First-principles data

We ran r²SCAN on YPt2ZnGa (space group I-4m2) and found that its imaginary part of the interband dielectric function at 3 eV is 11 and its imaginary part of the interband dielectric function at 5 eV is 6.1. When La4Pt7 (space group C222) is calculated with r²SCAN, the imaginary part of the interband dielectric function at 0.5 eV is 59, the imaginary part of the interband dielectric function at 0.75 eV is 33, the imaginary part of the interband dielectric function at 1 eV is 28, the imaginary part of the interband dielectric function at 1.25 eV is 20, the imaginary part of the interband dielectric function at 1.5 eV is 17 and the imaginary part of the interband dielectric function at 2 eV is 13.